Simulation summary

1. Co2Ag3Ru3 (space group Amm2): DFT-PBEsol volume 13.8 Å³ per atom